Task: estimate the HSE06 result for the neutral point defect H_i in NbMnAu2 (P4/mmm, no. 123) (32-site supercell, all Δμ = 0 relative to the elemental phases) (remark: doubtful: it includes the strain energy of another functional's geometry).
Answer: ΔE_f -0.09 eV

Task: estimate the r²SCAN result for the neutral point defect Pt_Rh in YScRhPt (P4mm, no. 99) (32-site supercell, all Δμ = 0 relative to the elemental phases).
Answer: ΔE_f -0.62 eV

Task: estimate the SOGGA11 result for the neutral point defect Rh_Co in RhCoZnGa (F-43m, no. 216) (32-site supercell, all Δμ = 0 relative to the elemental phases).
Answer: ΔE_f -0.80 eV

Task: estimate the MACE-MPA-0 (machine-learned potential) result for the neutral point defect Hf_Rh in Hf3Rh2In3 (P31m, no. 157) (48-site supercell, all Δμ = 0 relative to the elemental phases).
Answer: ΔE_f 2.89 eV

Q: What does PBEsol give for the neutral point defect F_i in KH3Cu2P2O8F2 (C2/m, no. 12) (36-site supercell, all Δμ = 0 relative to the elemental phases) (remark: doubtful)?
A: The ΔE_f is -0.74 eV.

Task: estimate the PET-OMat-S (machine-learned potential) result for the neutral point defect V_Al (site 1 of 2) in ordered Al0.5Ga0.5N (P3m1, no. 156) (32-site supercell, all Δμ = 0 relative to the elemental phases).
Answer: ΔE_f 8.66 eV

Q: What does r²SCAN+D4 give for the neutral point defect Te_i in ordered Hg0.5Zn0.5Te (C222, no. 21) (24-site supercell, all Δμ = 0 relative to the elemental phases) (remark: doubtful: it includes the strain energy of another functional's geometry)?
A: The ΔE_f is 1.98 eV.

Task: estimate the mBEEF result for the neutral point defect V_Ag (site 1 of 2) in AuAg3 (I4/mmm, no. 139) (supercell of 32 atoms, under gold-rich conditions) (remark: doubtful: it includes the strain energy of another functional's geometry).
Answer: ΔE_f 0.63 eV

Q: What does MS-B86bl give for the neutral point defect Te_Cd (next to 2 Se and 2 Te) in ordered Cd0.8Zn0.2Se0.2Te0.8 (I-4m2, no. 119) (30-site supercell, all Δμ = 0 relative to the elemental phases) (remark: doubtful: it includes the strain energy of another functional's geometry)?
A: The ΔE_f is 2.65 eV.

Task: estimate the HSE06 result for the neutral point defect O_i in ordered Sn0.4Ge0.6 (Cm, no. 8) (supercell of 30 atoms, under tin-rich conditions) (remark: doubtful: it includes the strain energy of another functional's geometry).
Answer: ΔE_f -1.58 eV

Task: estimate the r²SCAN result for the neutral point defect V_Ta (next to 2 Ir and 6 Mo) in Ta4Mo3Ir (Pmmm, no. 47) (32-site supercell, all Δμ = 0 relative to the elemental phases).
Answer: ΔE_f 4.56 eV

Q: What does HSE06 give for the neutral point defect V_F (site 5 of 6) in a sheet of MnAs2F12 (45-site supercell, all Δμ = 0 relative to the elemental phases) (remark: doubtful: it includes the strain energy of another functional's geometry)?
A: The ΔE_f is 4.33 eV.

Q: What does optB88-vdW give for the neutral point defect V_Nb in NbMo2RuN4 (P3m1, no. 156) (32-site supercell, all Δμ = 0 relative to the elemental phases) (remark: doubtful: it includes the strain energy of another functional's geometry)?
A: The ΔE_f is 2.57 eV.

Q: What does mBEEF give for the neutral point defect V_Hf (site 4 of 4) in ordered Hf0.8Ti0.2S0.8Se1.2 (P3m1, no. 156) (45-site supercell, all Δμ = 0 relative to the elemental phases) (remark: doubtful: it includes the strain energy of another functional's geometry)?
A: The ΔE_f is 7.87 eV.

Q: What does GAM give for the neutral point defect V_Se (next to 3 Cd and 1 Mg) in ordered Mg0.5Cd0.5Se0.75Te0.25 (Cm, no. 8) (32-site supercell, all Δμ = 0 relative to the elemental phases) (remark: doubtful: it includes the strain energy of another functional's geometry)?
A: The ΔE_f is 2.29 eV.

Q: What does PBEsol give for the neutral point defect Si_Rh in SrRh4Si3 (P4/mmm, no. 123) (32-site supercell, all Δμ = 0 relative to the elemental phases)?
A: The ΔE_f is 1.25 eV.

Q: What does r²SCAN-L give for the neutral point defect V_Mo (site 2 of 5) in TaNbMo5P7 (P3m1, no. 156) (42-site supercell, all Δμ = 0 relative to the elemental phases) (remark: doubtful: it includes the strain energy of another functional's geometry)?
A: The ΔE_f is 2.45 eV.

Q: What does LDA give for the neutral point defect V_C in SnGe14C (P3m1, no. 156) (64-site supercell, all Δμ = 0 relative to the elemental phases) (remark: doubtful: it includes the strain energy of another functional's geometry)?
A: The ΔE_f is -3.19 eV.

Q: What does r²SCAN+rVV10 give for the neutral point defect V_Cl (site 2 of 3) in CaMnCl6 (C2, no. 5) (32-site supercell, all Δμ = 0 relative to the elemental phases)?
A: The ΔE_f is 1.12 eV.

Task: estimate the r²SCAN result for a neutral O vacancy (next to 5 Cd and 1 Zn) in Cd3ZnO4 (Cmmm) (32-atom cell, from the pure elements).
Answer: ΔE_f 3.36 eV

Q: What does HSE06 give for a neutral vanadium-on-niobium antisite defect in Nb2VW (P4/mmm, no. 123) (32-site supercell, all Δμ = 0 relative to the elemental phases) (remark: not the ground state; doubtful: it includes the strain energy of another functional's geometry)?
A: The ΔE_f is 0.21 eV.

Q: What does SevenNet-0+D3(BJ) (machine-learned potential) give for a neutral Ti vacancy in ZrTiGe2Te2 (P4mm) (24-atom cell, from the pure elements)?
A: The ΔE_f is 2.89 eV.

Q: What does r²SCAN give for the neutral point defect Sn_Al (4-fold site) in Ba3Sr2Al5Sn (P-6m2, no. 187) (33-site supercell, all Δμ = 0 relative to the elemental phases)?
A: The ΔE_f is -0.42 eV.

Q: What does r²SCAN+SOC give for the neutral point defect Nb_As in TiNb2As (P1, no. 1) (32-site supercell, all Δμ = 0 relative to the elemental phases) (remark: doubtful: it includes the strain energy of another functional's geometry)?
A: The ΔE_f is 3.86 eV.

Q: What does rVV10 give for the neutral point defect Ti_i in Ti4P3 (I-43d, no. 220) (supercell of 28 atoms, under phosphorus-rich conditions)?
A: The ΔE_f is 5.92 eV.

Q: What does LDA give for the neutral point defect V_Ta in Ti2TaC2N (P-3m1, no. 164) (24-site supercell, all Δμ = 0 relative to the elemental phases) (remark: doubtful: it includes the strain energy of another functional's geometry)?
A: The ΔE_f is 6.70 eV.

Task: estimate the PBEsol result for the neutral point defect V_Co in Co4PtNi4 (I4/mmm, no. 139) (27-site supercell, all Δμ = 0 relative to the elemental phases).
Answer: ΔE_f 1.94 eV

Task: estimate the HSE06 result for the neutral point defect V_Zr (site 1 of 3) in Zr3NbAl12 (P4mm, no. 99) (64-site supercell, all Δμ = 0 relative to the elemental phases) (remark: doubtful: it includes the strain energy of another functional's geometry).
Answer: ΔE_f 2.81 eV

Q: What does SevenNet-l3i5 (machine-learned potential) give for the neutral point defect V_Ni (site 1 of 3) in ordered YNi2Ge1.5Si0.5 (P-4m2, no. 115) (30-site supercell, all Δμ = 0 relative to the elemental phases)?
A: The ΔE_f is 0.92 eV.

Task: estimate the r²SCAN+D3(BJ)+SOC result for the neutral point defect Ag_i in Ag9ZnIn2 (P4/mmm, no. 123) (24-site supercell, all Δμ = 0 relative to the elemental phases) (remark: doubtful: it includes the strain energy of another functional's geometry).
Answer: ΔE_f 2.66 eV

Task: estimate the r²SCAN+SOC result for the neutral point defect V_Au (next to 1 Au and 7 In) in Au3In4 (C2/m, no. 12) (supercell of 28 atoms, under gold-rich conditions) (remark: doubtful: it includes the strain energy of another functional's geometry).
Answer: ΔE_f 1.33 eV

Q: What does PBEsol give for the neutral point defect Ir_Ga (12-fold site) in ZrIrGa5 (P4/mmm, no. 123) (28-site supercell, all Δμ = 0 relative to the elemental phases)?
A: The ΔE_f is -1.76 eV.